DFT results

According to DFT-r2SCAN, a Zn atom (bonded to 4 O; 3.96 Å from the defect) at an O vacancy holding two H (charge +2; as one H on metal and a hydroxyl; the missing O was bonded to 1 In, 1 Ga and 2 Zn; nearest metals Ga at 1.8 Å, In at 2.1 Å, Zn at 2.4 Å, Zn at 2.5 Å and In at 3.5 Å) in amorphous InGaZnO4 (cooled at 270 K/ps) (remark: not checked against measurements; a learned potential made the glass; without the cell's charged background, about 0.2 eV higher per unit of positive charge; with the core hole its sign may differ) has an initial-state Zn 1s core-level shift (CLS) from the mean Zn binding energy in the defect-free film of 0.26 eV and an initial-state Zn 1s core-level binding energy shift relative to the same atom in the defect-free structure of 0.24 eV.

At the DFT-r2SCAN level, a Zn atom (bonded to 4 O; to 5 O without the defect; 3.78 Å from the defect) at an O vacancy holding one H (charge -1; as H on metal; the missing O was bonded to 2 Ga and 2 Zn; nearest metals Ga at 1.3 Å, Zn at 1.8 Å, Zn at 2.0 Å, Zn at 3.1 Å and Ga at 3.6 Å) in amorphous In-Ga-Zn-O (In:Ga:Zn = 1:3:6) (remark: not checked against measurements; a learned potential made the glass; metals trap two of the electrons, and in HSE06 such forms are almost never as stable as charge +1; includes a lasting rearrangement of the glass; without the cell's charged background, about 0.2 eV higher per unit of positive charge; with the core hole its sign may differ) shows an initial-state Zn 1s core-level shift (CLS) from the mean Zn binding energy in the defect-free film of -0.20 eV and an initial-state Zn 1s core-level binding energy shift relative to the same atom in the defect-free structure of -0.10 eV.

At the DFT-r2SCAN level, a Zn atom (with a share of the trapped electrons; neighbours O at 1.98, 1.98 and 2.01 Å; nearest metal In at 2.62 Å; 5.42 Å from the defect) at interstitial H (charge -1; as a hydroxyl; nearest metals In at 2.6 Å, In at 2.8 Å, In at 2.9 Å, Ga at 3.0 Å and In at 3.1 Å) in amorphous In-Ga-Zn-O (In:Ga:Zn = 2:2:1) (remark: not checked against measurements; a learned potential made the glass; the structure isn't a minimum in HSE06; metals trap two of the electrons, and in HSE06 such forms are almost never as stable as charge +1; includes a lasting rearrangement of the glass; without the cell's charged background, about 0.2 eV higher per unit of positive charge; with the core hole its sign may differ) shows an initial-state Zn 1s core-level shift (CLS) from the mean Zn binding energy in the defect-free film of 0.56 eV and an initial-state Zn 1s core-level binding energy shift relative to the same atom in the defect-free structure of 0.61 eV.

At the DFT-r2SCAN level, a Zn atom (bonded to 4 O; 3.14 Å from the defect) at an O vacancy (charge +2; the missing O was bonded to 1 Ga and 3 Zn; nearest metals Ga at 2.1 Å, Zn at 2.2 Å, Zn at 2.4 Å, Zn at 3.1 Å and Zn at 3.1 Å) in amorphous oxide of Ga and Zn in the atomic ratio 1:2 (remark: not checked against measurements; a learned potential made the glass; without the cell's charged background, about 0.2 eV higher per unit of positive charge; with the core hole its sign may differ) shows an initial-state Zn 1s core-level shift (CLS) from the mean Zn binding energy in the defect-free film of -0.25 eV and an initial-state Zn 1s core-level binding energy shift relative to the same atom in the defect-free structure of 0.00 eV.

At the DFT-r2SCAN level, a Zn atom (bonded to 5 O; 3.31 Å from the defect) at an O vacancy (charge 0; the missing O was bonded to 2 Ga and 1 Zn; nearest metals Ga at 1.5 Å, Ga at 1.8 Å, Ga at 3.2 Å, Zn at 3.3 Å and Zn at 3.4 Å) in amorphous In-Ga-Zn-O (In:Ga:Zn = 1:1:2) (remark: not checked against measurements; a learned potential made the glass; includes a lasting rearrangement of the glass; with the core hole its sign may differ) shows an initial-state Zn 1s core-level shift (CLS) from the mean Zn binding energy in the defect-free film of -0.19 eV and an initial-state Zn 1s core-level binding energy shift relative to the same atom in the defect-free structure of 0.04 eV.

According to DFT-r2SCAN, a Zn atom (bonded to 3 O; to 4 O without the defect; 2.64 Å from the defect) at an O vacancy holding one H (charge +1; as H on metal; the missing O was bonded to 4 Zn; nearest metals Zn at 2.0 Å, Zn at 2.1 Å, Zn at 2.2 Å, Zn at 2.6 Å and Zn at 3.6 Å) in amorphous oxide of In and Zn in the atomic ratio 1:5 (remark: not checked against measurements; a learned potential made the glass; includes a lasting rearrangement of the glass; without the cell's charged background, about 0.2 eV higher per unit of positive charge; with the core hole its sign may differ) has an initial-state Zn 1s core-level shift (CLS) from the mean Zn binding energy in the defect-free film of 1.21 eV and an initial-state Zn 1s core-level binding energy shift relative to the same atom in the defect-free structure of 0.78 eV.

According to DFT-r2SCAN, a Zn atom (bonded to 4 O; 2.90 Å from the defect) at an O vacancy (charge 0; the missing O was bonded to 1 In, 1 Ga and 2 Zn; nearest metals Ga at 1.5 Å, In at 2.0 Å, Zn at 2.1 Å, Zn at 2.8 Å and Zn at 2.9 Å) in amorphous In-Ga-Zn-O (In:Ga:Zn = 5:1:6) (remark: not checked against measurements; a learned potential made the glass; with the core hole its sign may differ) has an initial-state Zn 1s core-level shift (CLS) from the mean Zn binding energy in the defect-free film of -0.04 eV and an initial-state Zn 1s core-level binding energy shift relative to the same atom in the defect-free structure of -0.03 eV.

At the DFT-r2SCAN level, a Zn atom (bonded to 3 O and 1 H; to 4 O without the defect; 1.80 Å from the defect) at interstitial H (charge -1; as H on metal; nearest metals Zn at 1.6 Å, Zn at 1.8 Å, Zn at 2.6 Å, Ga at 2.9 Å and Zn at 3.2 Å) in amorphous oxide of Ga and Zn in the atomic ratio 1:5 (remark: not checked against measurements; a learned potential made the glass; usually not the lowest form at this charge; without the cell's charged background, about 0.2 eV higher per unit of positive charge; with the core hole its sign may differ) shows an initial-state Zn 1s core-level shift (CLS) from the mean Zn binding energy in the defect-free film of 0.52 eV and an initial-state Zn 1s core-level binding energy shift relative to the same atom in the defect-free structure of 0.29 eV.

According to DFT-r2SCAN, a Zn atom (bonded to 4 O; 3.34 Å from the defect) at an O vacancy holding one H (charge +1; as H on metal; the missing O was bonded to 4 In; nearest metals In at 2.1 Å, In at 2.2 Å, In at 2.2 Å, In at 2.4 Å and Zn at 3.5 Å) in amorphous oxide of In and Zn in the atomic ratio 1:1 (remark: not checked against measurements; a learned potential made the glass; without the cell's charged background, about 0.2 eV higher per unit of positive charge; with the core hole its sign may differ) has an initial-state Zn 1s core-level shift (CLS) from the mean Zn binding energy in the defect-free film of 0.14 eV and an initial-state Zn 1s core-level binding energy shift relative to the same atom in the defect-free structure of 0.09 eV.

At the DFT-r2SCAN level, a Zn atom (bonded to 4 O; 3.88 Å from the defect) at interstitial H (charge +1; as a hydroxyl; nearest metals Ga at 2.4 Å, Ga at 2.4 Å, Ga at 2.9 Å, Ga at 3.1 Å and Ga at 3.7 Å) in amorphous oxide of Ga and Zn in the atomic ratio 1:1 (remark: not checked against measurements; a learned potential made the glass; without the cell's charged background, about 0.2 eV higher per unit of positive charge; with the core hole its sign may differ) shows an initial-state Zn 1s core-level shift (CLS) from the mean Zn binding energy in the defect-free film of 0.24 eV and an initial-state Zn 1s core-level binding energy shift relative to the same atom in the defect-free structure of 0.03 eV.

According to DFT-r2SCAN, a Zn atom (bonded to 4 O; 2.76 Å from the defect) at interstitial H (charge -1; as H on metal; nearest metals Zn at 1.6 Å, Zn at 1.7 Å, Zn at 2.4 Å, Zn at 2.8 Å and Ga at 3.5 Å) in amorphous oxide of Ga and Zn in the atomic ratio 2:1 (remark: not checked against measurements; a learned potential made the glass; usually not the lowest form at this charge; includes a lasting rearrangement of the glass; without the cell's charged background, about 0.2 eV higher per unit of positive charge; with the core hole its sign may differ) has an initial-state Zn 1s core-level shift (CLS) from the mean Zn binding energy in the defect-free film of 0.26 eV and an initial-state Zn 1s core-level binding energy shift relative to the same atom in the defect-free structure of 0.33 eV.

At the DFT-r2SCAN level, a Zn atom (bonded to 4 O; 3.98 Å from the defect) at an O vacancy holding two H (charge +2; as one H on metal and a hydroxyl; the missing O was bonded to 4 In; nearest metals In at 2.0 Å, In at 2.2 Å, In at 2.3 Å, In at 2.5 Å and Ga at 3.5 Å) in amorphous In-Ga-Zn-O (In:Ga:Zn = 3:1:2) (remark: not checked against measurements; a learned potential made the glass; includes a lasting rearrangement of the glass; without the cell's charged background, about 0.2 eV higher per unit of positive charge; with the core hole its sign may differ) shows an initial-state Zn 1s core-level shift (CLS) from the mean Zn binding energy in the defect-free film of 0.30 eV and an initial-state Zn 1s core-level binding energy shift relative to the same atom in the defect-free structure of 0.03 eV.

According to DFT-r2SCAN, a Zn atom (bonded to 4 O; 2.59 Å from the defect) at interstitial H (charge -1; as a hydroxyl; nearest metals In at 2.3 Å, Zn at 2.4 Å, Zn at 2.6 Å, In at 2.7 Å and Zn at 2.7 Å) in amorphous In-Zn oxide (In:Zn = 1:3) (remark: not checked against measurements; a learned potential made the glass; it may ionize in a larger cell; metals trap two of the electrons, and in HSE06 such forms are almost never as stable as charge +1; without the cell's charged background, about 0.2 eV higher per unit of positive charge; with the core hole its sign may differ) has an initial-state Zn 1s core-level shift (CLS) from the mean Zn binding energy in the defect-free film of 0.25 eV and an initial-state Zn 1s core-level binding energy shift relative to the same atom in the defect-free structure of 0.16 eV.

At the DFT-r2SCAN level, a Zn atom (bonded to 4 O; 2.47 Å from the defect) at interstitial H (charge -1; as a hydroxyl; nearest metals Ga at 2.3 Å, Zn at 2.5 Å, Zn at 2.5 Å, Zn at 2.5 Å and Ga at 2.6 Å) in amorphous In-Ga-Zn-O (In:Ga:Zn = 4:2:3) (remark: not checked against measurements; a learned potential made the glass; it may ionize in a larger cell; metals trap two of the electrons, and in HSE06 such forms are almost never as stable as charge +1; without the cell's charged background, about 0.2 eV higher per unit of positive charge; with the core hole its sign may differ) shows an initial-state Zn 1s core-level shift (CLS) from the mean Zn binding energy in the defect-free film of 0.26 eV and an initial-state Zn 1s core-level binding energy shift relative to the same atom in the defect-free structure of 0.31 eV.

At the DFT-r2SCAN level, a Zn atom (neighbours O at 1.89, 2.00, 2.01 and 2.13 Å; nearest metal Zn at 2.99 Å; 3.56 Å from the defect) at interstitial H (charge +1; as a hydroxyl; nearest metals Ga at 2.3 Å, Zn at 2.5 Å, In at 2.5 Å, Ga at 2.6 Å and Zn at 2.9 Å) in amorphous In-Ga-Zn-O (In:Ga:Zn = 2:1:2) (remark: not checked against measurements; a learned potential made the glass; without the cell's charged background, about 0.2 eV higher per unit of positive charge; with the core hole its sign may differ) shows an initial-state Zn 1s core-level shift (CLS) from the mean Zn binding energy in the defect-free film of 0.17 eV and an initial-state Zn 1s core-level binding energy shift relative to the same atom in the defect-free structure of 0.32 eV.

At the DFT-r2SCAN level, a Zn atom (bonded to 4 O; 3.24 Å from the defect) at interstitial H (charge -1; as a hydroxyl; nearest metals In at 2.6 Å, Ga at 2.7 Å, In at 2.7 Å, In at 3.1 Å and Zn at 3.2 Å) in amorphous In-Ga-Zn-O (In:Ga:Zn = 10:1:1) (remark: not checked against measurements; a learned potential made the glass; metals trap two of the electrons, and in HSE06 such forms are almost never as stable as charge +1; includes a lasting rearrangement of the glass; without the cell's charged background, about 0.2 eV higher per unit of positive charge; with the core hole its sign may differ) shows an initial-state Zn 1s core-level shift (CLS) from the mean Zn binding energy in the defect-free film of 0.11 eV and an initial-state Zn 1s core-level binding energy shift relative to the same atom in the defect-free structure of 0.11 eV.